DFT results

formula  symmetry  method  E_form [eV/atom]
Na2PtS2  Immm  WC  -0.91
CoLa2NiO6  R-3  r2SCAN+rVV10  -2.60